DFT results

Crystal & Space group & Case & Theory & Remark & Result \\
\hline
HfZrO4 & Pc & vacancy of Hf next to a vacancy of O, polar orthorhombic phase, Hf and Zr in alternate (001) planes, charge -1, spin 1/2, on the O site with 2 Hf and 1 Zr at a mean 2.11 Å, about C1 symmetry, nucleus: O with 2 Zr at 2.10 Å, 1 O at 2.22 Å and 1 Hf at 2.70 Å, with the most spin & r2SCAN on HSE06 geometries & this charge is never the stable one & ¹⁷O nuclear quadrupole coupling e²Qq/h -10.1 MHz; ∫(ρ↑ − ρ↓) dV over the atom's Voronoi cell 0.640 electrons \\
quartz (silicon dioxide) & P3$_{2}$21 & O-site Se (Se$_\text{O}$), charge -1, spin 1/2, about C1 symmetry, nucleus: O with 2 Si at 1.60 to 1.69 Å, 1.69 Å from the atom with the most spin & r2SCAN on HSE06 geometries & this charge is never the stable one & ¹⁷O nuclear quadrupole coupling e²Qq/h -3.93 MHz; ∫(ρ↑ − ρ↓) dV over the atom's Voronoi cell 0.118 electrons \\
hafnon (hafnium orthosilicate) & - & vacancy–H complex (V$_\text{Hf}$–H$_\text{i}$), charge 0, spin 1/2, about C1 symmetry, nucleus: O with 1 Si at 1.61 Å and 2 Hf at 2.13 to 2.27 Å, 2.73 Å from the atom with the most spin & HSE06 & this charge is never the stable one; the sign means little, as η is near 1 & ¹⁷O nuclear quadrupole coupling e²Qq/h -2.77 MHz; electric field gradient asymmetry parameter 0.93 \\
alpha-Al2O3 & R-3c & vacancy of Al, charge -1, spin 1, about C1 symmetry, nucleus: O with 3 Al at 1.76 to 1.86 Å, 2.82 Å from the atom with the most spin & r2SCAN on HSE06 geometries & - & ¹⁷O nuclear quadrupole coupling e²Qq/h 2.05 MHz; ∫(ρ↑ − ρ↓) dV over the atom's Voronoi cell 0.053 electrons \\
monoclinic IGZO (InGaZnO$_{4}$) & P2/m & Ga-site Ag (Ag$_\text{Ga}$), Ga and Zn ordered in rows, charge +1, spin 1/2, about Cs symmetry, nucleus: O with 1 Ga at 1.86 Å, 1 Ag at 2.00 Å and 1 Zn at 2.02 Å, 3.48 Å from the atom with the most spin, mean of 2 alike & HSE06 & the sign means little, as η is near 1 & ¹⁷O nuclear quadrupole coupling e²Qq/h 6.92 MHz; electric field gradient asymmetry parameter 0.91 \\
bixbyite indium(III) oxide & - & Ga–vacancy complex (Ga$_\text{In}$–V$_\text{In}$), charge 0, spin 1/2, on the In site with 6 O at a mean 2.19 Å and the In site with 6 O at a mean 2.19 Å, about C1 symmetry, nucleus: O with 1 O at 1.31 Å and 2 In at 2.45 to 2.49 Å, with the most spin & PBEsol on HSE06 geometries & the sign means little, as η is near 1 & ¹⁷O nuclear quadrupole coupling e²Qq/h -13.6 MHz \\
monoclinic hafnia & P2$_{1}$/c & Hf-site Ti (Ti$_\text{Hf}$), charge -2, spin 1, about C1 symmetry, nucleus: O with 2 Hf at 1.97 to 2.04 Å and 1 Ti at 2.14 Å, 2.14 Å from the atom with the most spin & r2SCAN on HSE06 geometries & - & ¹⁷O nuclear quadrupole coupling e²Qq/h 0.43 MHz; ∫(ρ↑ − ρ↓) dV over the atom's Voronoi cell 0.041 electrons \\
rutile germania & P4$_{2}$/mnm & Ge monovacancy (V$_\text{Ge}$), charge -3, spin 1/2, about C1 symmetry, nucleus: O with 2 Ge at 1.77 to 1.78 Å, 2.79 Å from the atom with the most spin & HSE06 & the sign means little, as η is near 1 & ¹⁷O nuclear quadrupole coupling e²Qq/h -6.95 MHz; electric field gradient asymmetry parameter 0.90 \\
m-zirconium dioxide & - & Zr-site Si (Si$_\text{Zr}$), charge +1, spin 1/2, about C1 symmetry, nucleus: O with 3 Zr at 2.08 to 2.17 Å, 2.71 Å from the atom with the most spin & r2SCAN on HSE06 geometries & - & ¹⁷O nuclear quadrupole coupling e²Qq/h 0.96 MHz; ∫(ρ↑ − ρ↓) dV over the atom's Voronoi cell 0.035 electrons \\
beta-gallium(III) oxide & - & Ga-site Cu (Cu$_\text{Ga}$), charge -1, spin 1/2, on the Ga site with 6 O at a mean 2.00 Å, about C1 symmetry, nucleus: O with 2 Ga at 1.80 to 1.89 Å and 1 Cu at 2.05 Å, 2.05 Å from the atom with the most spin & PBEsol on HSE06 geometries & the sign means little, as η is near 1 & ¹⁷O nuclear quadrupole coupling e²Qq/h -4.28 MHz \\
rutile titania & - & Ti monovacancy (V$_\text{Ti}$), charge -3, spin 1/2, about C1 symmetry, nucleus: O with 3 Ti at 1.93 to 2.01 Å, 2.66 Å from the atom with the most spin & PBEsol on HSE06 geometries & this charge is never the stable one; the sign means little, as η is near 1 & ¹⁷O nuclear quadrupole coupling e²Qq/h 0.79 MHz \\
hexagonal lanthana & P$\bar{3}$m1 & La monovacancy (V$_\text{La}$), charge -2, spin 1/2, about Cs symmetry, nucleus: O with 4 La at 2.36 to 2.53 Å, 2.98 Å from the atom with the most spin & r2SCAN on HSE06 geometries & this charge is never the stable one; the state is in doubt & ¹⁷O nuclear quadrupole coupling e²Qq/h -1.17 MHz; ∫(ρ↑ − ρ↓) dV over the atom's Voronoi cell 0.035 electrons \\
wurtzite ZnO & P63mc & Cu on Zn's site, charge +1, spin 1, about C1 symmetry, nucleus: O with 1 Cu at 1.89 Å and 3 Zn at 2.03 to 2.04 Å, 1.89 Å from the atom with the most spin, mean of 2 alike & r2SCAN on HSE06 geometries & - & ¹⁷O nuclear quadrupole coupling e²Qq/h -3.74 MHz; ∫(ρ↑ − ρ↓) dV over the atom's Voronoi cell 0.220 electrons \\
C & Fd-3m & O on C's site, charge -1, spin 1/2, about Cs symmetry, nucleus: O with 2 C at 1.39 Å, part of the defect, 2.03 Å from the atom with the most spin & r2SCAN on HSE06 geometries & - & ¹⁷O nuclear quadrupole coupling e²Qq/h -12.4 MHz; ∫(ρ↑ − ρ↓) dV over the atom's Voronoi cell 0.094 electrons \\
sinoite (disilicon dinitride oxide) & - & C–vacancy complex (C$_\text{N}$–V$_\text{N}$), charge -1, spin 1/2, about C1 symmetry, nucleus: O with 2 Si at 1.62 to 1.64 Å, 1.64 Å from the atom with the most spin & r2SCAN on HSE06 geometries & - & ¹⁷O nuclear quadrupole coupling e²Qq/h -5.06 MHz; ∫(ρ↑ − ρ↓) dV over the atom's Voronoi cell 0.040 electrons \\
diamond cubic Si & Fd-3m & N on Si's site next to interstitial O, charge 0, spin 1/2, about C1 symmetry, nucleus: O with 2 Si at 1.62 to 1.64 Å, part of the defect, 3.65 Å from the atom with the most spin & r2SCAN on HSE06 geometries & - & ¹⁷O nuclear quadrupole coupling e²Qq/h -4.86 MHz; ∫(ρ↑ − ρ↓) dV over the atom's Voronoi cell 0.008 electrons \\